Computed values

r2SCAN predicts that the (001) surface of Ir8As23S (space group Pm) (remark: may be polar) has a surface energy per unit area of 1.13 J/m².
r2SCAN+rVV10 predicts that an In5RuGd(1 1 3) slab (space group P4/mmm) has a surface energy per unit area of 1.26 J/m².
r2SCAN+rVV10 gives the (111) surface of Sr3IrO6 (space group P21/c) a surface energy per unit area of 1.26 J/m².
r2SCAN predicts that the (012) surface of Sr2NiGe3 (space group Fmmm) (no spin) has a surface energy per unit area of 0.84 J/m².
r2SCAN+rVV10 predicts that a GaPd2Ba(1 2 0) slab (space group Pnma) has a surface energy per unit area of 0.85 J/m².
r2SCAN predicts that an Ir3GdB2(10-10) slab (space group P6/mmm) has a surface energy per unit area of 2.38 J/m².
r2SCAN+rVV10 gives the (10-1) surface of BaIn2P2 (space group P21/m) a surface energy per unit area of 0.72 J/m².
r2SCAN+rVV10 predicts that the (010) surface of Cu2ZnSnTeSe3 (space group P1) has a surface energy per unit area of 0.54 J/m².
r2SCAN predicts that a WVO4(0 0 1) slab (space group Pbcn) has a surface energy per unit area of 1.09 J/m².
r2SCAN gives the (111) surface of MgZrPt6 (space group P4/mmm) a surface energy per unit area of 2.12 J/m².
r2SCAN+rVV10 predicts that the (110) surface of antiperovskite Sc3AlC (space group Pm-3m) has a surface energy per unit area of 2.03 J/m².
r2SCAN+rVV10 predicts that the (11-23) surface of Hg2In2S (space group R-3m) has a surface energy per unit area of 0.54 J/m².
r2SCAN gives an InSr2Ge3(10-12) slab (space group P3m1) a surface energy per unit area of 0.49 J/m².
PBEsol predicts that a CoNd2Ge2(2 0 -1) slab (space group C2/m) (no spin) has a surface energy per unit area of 0.85 J/m².
r2SCAN+rVV10 predicts that an Al2HfGe(1 0 1) slab (space group I-4m2) has a surface energy per unit area of 1.47 J/m².
r2SCAN predicts that an Al2BaSb2O7(01-12) slab (space group R32) has a surface energy per unit area of 0.87 J/m².
r2SCAN gives the (210) surface of IrGe32Si31 (space group P-43m) a surface energy per unit area of 1.36 J/m².
r2SCAN gives an Ag2Sr3(11-20) slab (space group R-3) a surface energy per unit area of 0.50 J/m².
r2SCAN+rVV10 predicts that an AlSc3Si2(0 4 1) slab (space group Cmcm) has a surface energy per unit area of 1.54 J/m².
r2SCAN predicts that a Ti7Zn16PbO32(2 2 -1) slab (space group C2/m) (remark: may be polar) has a surface energy per unit area of 1.21 J/m².
r2SCAN+rVV10 predicts that a MgRb4Cl6(10-11) slab (space group R-3c) has a surface energy per unit area of 0.32 J/m².
r2SCAN gives the (10-14) surface of Mn4Co5Ga (space group R-3m) a surface energy per unit area of 2.46 J/m².
r2SCAN gives a Zn24Mg11GeO36(1 0 0) slab (space group Fmm2) a surface energy per unit area of 1.14 J/m².
r2SCAN gives an α-PbO2-type magnesium fluoride(1 1 1) slab a surface energy per unit area of 0.83 J/m².